Crystal & System & Method & Remark & Surface energy σ (mean of both faces, relative to the crystal and free HF at 0 K) [J m-2] & Total energy referenced to the bulk monoclinic (P21/c) crystal and isolated HF molecules at T = 0 K [meV per cation] & E(parent bulk) − E(monoclinic P21/c bulk) [meV per cation] \\
\hline
free-standing (010) slab of antipolar orthorhombic (Pbca) Hf$_{0.5}$Zr$_{0.5}$O$_2$ with 6 cation layers & indices based on a 10.0 × 5.2 × 5.1 Å unit cell, layered Hf/Zr ordering, 2 adsorbed HF per face, 51 Å² surface cell & r2SCAN+rVV10 & not checked against measurements & 0.3 & 97.7 & 21.6 \\